tetragonal (P42/nmc) ZrO2 with C on 1.56% of the anion sites and compensating vacancies on 1.56% of the O sites, stress-free, Zr32CO62 cell; r2SCAN+rVV10 (remark: not checked against measurements); mean optical permittivity 5.25
HfZrO4 in Pc, No. 7, interstitial N atom, net magnetization 1 μB (q = +2), 0 μB (q = +1), metastable geometry for q = +1; HISS (remark: the host also self-traps holes; such barriers missed their lab check, and real ones can be far lower); classical capture barrier from the configuration-coordinate curves (hole capture at charge +1) 0.05 eV; Marcus capture barrier (hole capture at charge +1) 0.01 eV
RhCl3 on Al/Rh-terminated RhAl(110) with 15.8 preadsorbed Rh atoms per nm², supercell area of 1.01 nm²; rev-vdW-DF2 (remark: this method missed its lab check on clean surfaces; the surface itself rearranges; it may split as it lands); adsorption energy (negative if bound) -5.28 eV
hydroxylated (001) face of anatase-phase TiO2 bearing 4.7 terminal OH groups per square nanometer, C atom (in C6H18N3Zr; bonded to 3 H and N; one of 6 alike) of the adsorbed product of the step O-H* + Zr(NMe2)4 → O-Zr(NMe2)3* + HNMe2, areal coverage of 0.78 per square nanometer; r2SCAN ΔSCF on r2SCAN+rVV10 geometries (remark: its lab check passed, but had no case like this; the real surface's full reconstruction is left out; the product may have lower forms); core-level C 1s binding energy (from the vacuum level of the adsorbate-free surface, calibrated to one measured line) 290.76 eV
(110) face of bare tantalum, ordered monolayer of the amine C12H27N (R-NH2 → RNH2*, R = dodecyl), molecules packed at 5.21 per nm², 2 to a cell; BEEF-vdW on rev-vdW-DF2 geometries (remark: this kind of calculation missed its lab check; such changes were mostly too negative); change in work function on coating -3.04 eV
wurtzite AlN, Y–N complex (Y_{Al}–N_{i}), charge +2, spin 1/2, about C1 symmetry, nucleus: N with 4 Al at 1.82 to 1.91 Å, 3.33 Å from the atom with the most spin; hybrid DFT (HSE06); net p spin on the atom (in its PAW sphere) 0.020 electrons
amorphous Ga-Zn mixed oxide with a molar Ga-to-Zn ratio of 5:1, O atom (bonded to 3 Ga at 1.83 to 1.98 Å) (the lower in coupling of 2 such), melt-quench model no. 7, without defects; DFT (r2SCAN) (remark: such values missed their lab check; a learned potential made the glass); quadrupole coupling C_Q of ¹⁷O 5.25 MHz; field-gradient asymmetry η 0.27
hydroxylated monoclinic HfO2(-111) surface (2.3 terminal OH/nm², 2.3 bridging OH/nm²), C atom (bonded to 3 H and C; one of 2 alike) of intact adsorbed HNEt2, areal coverage of 0.76 per square nanometer; r2SCAN ΔSCF on r2SCAN+rVV10 geometries (remark: its lab check passed, but had no case like this); core-level C 1s binding energy (from the vacuum level of the adsorbate-free surface, calibrated to one measured line) 289.68 eV
zinc-blende GaAs in F-43m, Pt migration by the interstitial mechanism, path: the lowest for long-range travel, charge 0; DFT (PBEsol) (remark: the same calculation in r2SCAN missed its lab check); migration volume (positive if pressure raises the barrier) -1.8 Å³; slope of the migration barrier with tensile biaxial strain in the (001) plane (minimum over orientations) 4 meV/%; slope of the migration barrier with tensile biaxial strain in the (001) plane (maximum over orientations) 19 meV/%; slope of the migration barrier with tensile strain under uniaxial stress along [110] (minimum over orientations) -9 meV/%; slope of the migration barrier with tensile strain under uniaxial stress along [110] (maximum over orientations) 27 meV/%
(01-12) surface of α-AlF3 at its hexacoordinate site, reaction Al* + F* + HBr(g) → AlBr* + HF(g) at a top Al atom (originally bonded to 6 F), 1.92 nm² supercell; rev-vdW-DF2//r2SCAN+rVV10 (remark: not checked against measurements); reaction energy of the ligand's uptake 0.38 eV
tetragonal Ti2N in P42/mnm, No. 136, P trapped at a vacancy of Ti, 5 Ti and 1 N around the P atom, N of the host moved out of lattice position; DFT (r2SCAN); Bader charge of P -1.70 e; Bader volume of P 23.2 Å³
H_i defect in amorphous In-Al-Zn oxide, cation ratio In:Al:Zn = 3:1:2, 154-atom cell, configuration 1; DFT (r2SCAN) (remark: a learned potential made the glass; not checked against measurements; the RPA puts such levels lower in energy); transition level below conduction band (+1/-1, between each charge's most stable site, counting only the hydride at -1) -1.05 eV; transition level below conduction band (+1/-1, between each charge's most stable site) -0.73 eV
(0001)-oriented wurtzite Al0.67Sc0.33N between shorted (111)-oriented platinum electrodes, 8 cation planes thick, ordered alloy with zigzag chains of the rarer cation, fcc Pt strained to fit the film, single domain, with In in place of all the outermost cations at its top interface, polarized toward the top interface; r2SCAN+rVV10 (remark: the same calculation in HSE06 missed its lab check; a band edge is near the Fermi level in r2SCAN+rVV10, so carriers may spill into the film); electron barrier (interface that the polarization points away from) 2.00 eV; electron barrier (interface that the polarization points toward) 3.36 eV; hole barrier (interface that the polarization points away from) 1.43 eV; hole barrier (interface that the polarization points toward) 0.08 eV
HfN/o-HfO2/HfN stack in short circuit ((001)-oriented Pca2_1 film, N-terminated (111) electrodes), d = 8 cation planes, B1-phase HfN strained to be commensurate with the film, one domain, abrupt junctions, P referred to the cubic fluorite parent phase; LDA on r2SCAN+rVV10 geometries (remark: the same calculation in HSE06 missed its lab check; the electrode is strained by up to 5.8%; an electrode reconstructed); electron barrier (interface that the polarization points away from) 2.05 eV; electron barrier (interface that the polarization points toward) 2.35 eV; hole barrier (interface that the polarization points away from) 2.32 eV; hole barrier (interface that the polarization points toward) 2.02 eV
V_O + H near the interface of a-La2O3 on a-SiO2, 1.8 Å into the a-La2O3 from interface 1; hybrid DFT (HSE06) (remark: one site in one model; the defect moves or rebonds away from this site; a lower structure may be missing; the passivant doesn't stay bonded at the defect; includes a wider rearrangement of the stack; an unsure charge correction; not checked against measurements); passivation reaction energy (negative if exothermic) exchanging atoms with H2 molecules (Fermi level at mid-gap of amorphous La2O3) -0.75 eV
θ-Al2O3 in C2/m, Ga on Al's site next to a vacancy of Al, charge -2, spin 1/2, on the Al site with 4 O at a mean 1.77 Å and the Al site with 4 O at a mean 1.77 Å, about C1 symmetry, nucleus: Al with 6 O at 1.84 to 1.97 Å, part of the defect, 3.54 Å from the atom with the most spin; PBEsol on HSE06 geometries (remark: the isotropic part lacks core polarization); isotropic ²⁷Al hyperfine coupling a -1.86 MHz; axial ²⁷Al hyperfine coupling b (A∥ = a + 2b) 0.34 MHz
SiO2 layer on the (001) surface of silicon, O atom (bonded to 2 Si at 1.64 to 1.65 Å with an angle of 136°; 3.5 Å from the defect's centre; 0.2 Å into the amorphous SiO2 from the interface) at a Si dangling bond (backed by three Si, a centre of the Pb family) (charge -1; 0.8 Å into the Si from the interface) in a stack; r2SCAN ΔSCF on HSE06 geometries (remark: atoms' shifts narrowly missed their lab check; one small model of the interface); core-level O 1s binding-energy shift (relative to the same atom without the defect) -0.74 eV
SiO2(101) (α-cristobalite, 4.9 Si–CH3 nm⁻²), F atom (in CHF2; bonded to C; one of 2 alike) of reacted CF2 (turned into CHF2 (with H from the slab, on C)), areal coverage of 0.61 per square nanometer; PBEsol ΔSCF on r2SCAN+rVV10 geometries (remark: not checked against measurements; other products may be lower); core-level F 1s binding-energy shift (relative to F bonded to C in gaseous CF2) -3.70 eV
hexagonal Ta2AlC in P63/mmc, No. 194, N_{i} diffusion, slowest axis ∥ [001]; r2SCAN+rVV10 + harmonic transition-state theory on rescaled r2SCAN geometries and vibrations (remark: not checked against measurements; one saddle of the network is mostly a move of host atoms, with an assumed prefactor); log10 of the diffusivity in m²/s (100 °C) -93.8; log10 of the diffusivity in m²/s (400 °C) -54.3; log10 of the diffusivity in m²/s (800 °C) -35.9; activation energy of diffusion (Arrhenius slope at 400 °C) 6.57 eV; log10 of the diffusion prefactor D0 in m²/s (400 °C) -5.1
one Se atom on free-standing graphene with a Stone-Wales defect, where it lands; rev-vdW-DF2 on r2SCAN+rVV10 geometries (remark: bonds of the sheet break open; new bonds form within the sheet; the atom heals the defect); net spin moment 1.99 μB
P42/nmc tetragonal Hf0.75Zr0.25O2, Ba on 6.25% of cation sites, compensating O vacancies on 3.12% of O sites, no applied stress, one SQS realization with cell contents Hf23Zr7Ba2O62; hybrid DFT (HSE06) (remark: the same calculation in r2SCAN+rVV10 missed its lab check; the tetragonal cell is distorted, and is tetragonal only on average; linear only in small fields); mean static permittivity (at fixed strain) 27.5; lowest principal static permittivity (at fixed strain) 22.6; middle principal static permittivity (at fixed strain) 28.3; highest principal static permittivity (at fixed strain) 31.7
a-In–Ga–Zn–O with cation ratio In:Ga:Zn = 2:1:3, Zn atom (with a share of the trapped electrons; neighbours O at 2.01, 2.04 and 2.14 Å; nearest metal In at 2.67 Å; 4.14 Å from the defect) at an O vacancy holding one H (charge -1; as H on metal; the missing O was bonded to 3 In; nearest metals In at 2.1 Å, In at 2.6 Å, In at 2.6 Å, Ga at 2.6 Å and Ga at 3.1 Å); DFT (r2SCAN) (remark: a learned potential made the glass; the structure isn't a minimum in HSE06; it may ionize in a larger cell; metals trap two of the electrons, and in HSE06 such forms are almost never as stable as charge +1); gain of s electrons in the atom's sphere (relative to the same atom without the defect) 0.07
a free-standing (-111) film of 6 cation layers cut from monoclinic (P21/c) HfO2, 2×1 cell, bare, doped with 2 Y for Hf and 1 O vacancy per 87 Å² cell, dopants in the second cation layer; r2SCAN+rVV10 (remark: not checked against measurements; includes a move of the O vacancy to the surface); solution energy (taking up bixbyite Y2O3 and giving off monoclinic HfO2) 0.554 eV per Y; change on doping in the vacuum-level step (face near the dopants minus far face) -0.34 eV
H-capped Ge(110) (H:Ge = 1:1 in the top layer) carrying 17.7 adsorbed O per nm², 1.36 nm² supercell; r2SCAN+rVV10 (remark: a rebuilt layer, which a real surface needn't reach; this method missed its lab check on level shifts); shift of the vacuum level from the unmodified surface (against the potential deep in the slab) 1.98 eV
clean wurtzite ZnO(10-10) slab, ordered monolayer of the amine C8H19N (R-NH2 → RNH2*, R = octyl), molecules packed at 2.98 per nm², 1 to a cell; r2SCAN+rVV10 on rev-vdW-DF2 geometries (remark: not checked against measurements); reaction energy per molecule (from the uncoated surface and the gas, negative if favourable) -2.20 eV
HF-exposed β-Si3N4(0001) with 6.0 OH/nm² and 6.0 NH/nm², after 1.3 HF/nm² had adsorbed, 1.50 nm² supercell; r2SCAN+rVV10 (remark: a rebuilt layer, which a real surface needn't reach; the starting surface has a lower form); mean Bader charge (added H bonded to 1 N) 0.38 e; mean H-N bond length (added H bonded to 1 N) 1.014 Å
amorphous Ga-Zn mixed oxide with a molar Ga-to-Zn ratio of 1:1, O atom (neighbours Ga at 1.75 Å (which has 3 O), Zn at 1.89 Å (4 O), Zn at 1.91 Å (4 O); 3.47 Å from the defect) at an O vacancy (charge +2; the missing O was bonded to 2 Ga and 1 Zn; nearest metals Zn at 2.0 Å, Ga at 2.2 Å, Ga at 2.9 Å, Zn at 3.3 Å and Ga at 3.5 Å), 1 eV broadening, energies calibrated against the measured ZnO peak; LAK with a full core hole on r2SCAN geometries (remark: such values missed their lab check; a learned potential made the glass); onset of the O K-edge absorption (where the cross-section reaches 0.25 Mb) 531.25 eV; centroid of the O K-edge absorption (over 528 to 548 eV) 538.61 eV; peak energy of the O K-edge absorption (1st of 4 peaks) 531.6 eV; peak energy of the O K-edge absorption (2nd of 4 peaks) 533.7 eV; peak energy of the O K-edge absorption (3rd of 4 peaks) 536.2 eV; peak energy of the O K-edge absorption (4th of 4 peaks) 542.3 eV
RuO2/o-Hf0.5Zr0.5O2/RuO2 stack in short circuit ((001)-oriented Pca2_1 film, O-terminated (100) electrodes), 10 cation planes thick, ordered alloy, rutile RuO2 strained to fit the film, abrupt single-domain model, polarization counted from cubic fluorite; PBEsol with a finer k-mesh on r2SCAN+rVV10 geometries (remark: the same calculation in r2SCAN+rVV10 missed its lab check; sensitive to spin; includes any change in the interface's bonding); change in the electron barrier on polarization switching (pointing away from the electrode minus toward it) 1.47 eV
an NbOI2-type monolayer of NbOBr2, at +2% strain along the halogen-bridged axis with the other axis held, relaxed from a polar start; DFT (r2SCAN) (remark: not checked against measurements); 2D stress along the metal-oxygen chain axis (positive if tensile) 0.10 N/m; 2D stress along the halogen-bridged axis (positive if tensile) 1.37 N/m
hexagonal Co in P63/mmc, No. 194, cleavage through a sheet of Cr on Co sites in the (0001) plane, Cr areal density 4.78 nm⁻², i.e. 1 per 4 in-plane primitive cells, uncharged cell, interlayer spacing 1.98 Å at the cut; r2SCAN on rescaled PBEsol geometries (remark: not checked against measurements); change in the rigid work of separation per Cr atom (from the pure crystal's) -0.17 eV; peak traction (in rigid separation, estimated at PBEsol's peak opening) 32.4 GPa; relative change in the peak traction (from the pure crystal's, estimated at PBEsol's peak opening) -6.6 %
clean (0001) surface of ruthenium, band of the C-H stretch of CH3 bonded to Al and Ru (one mode per cell) at the reacting site after the step AlMe3 → AlMe2* + Me*, 1.0 nm² surface cell; rev-vdW-DF2 (remark: such values missed their lab check in r2SCAN+rVV10; the product may have lower forms); harmonic wavenumber 2888 cm-1
4H-SiC, Sc–O complex (Sc_{Si}–O_{i}), 4H phase, q = -3, Si lattice site with 4 Si–C distances of 1.88–1.89 Å; DFT (r2SCAN) (remark: such values missed their lab check); initial-state C 1s binding-energy shift from the perfect crystal (mean over 2 atoms 2.1 Å from the defect's centre, the lower in value of 2 sorts there) -2.50 eV; initial-state C 1s binding-energy shift from the perfect crystal (one atom 2.1 Å from the defect's centre, the higher in value of 2 sorts there) -2.44 eV; initial-state Si 2p binding-energy shift from the perfect crystal (mean over 3 atoms 2.3 Å from the defect's centre) -1.25 eV; initial-state C 1s binding-energy shift from the perfect crystal (one atom 2.9 Å from the defect's centre) -1.75 eV; initial-state C 1s binding-energy shift from the perfect crystal (mean over 2 atoms 3.0 Å from the defect's centre) -1.73 eV; initial-state C 1s binding-energy shift from the perfect crystal (one atom 3.1 Å from the defect's centre) -2.08 eV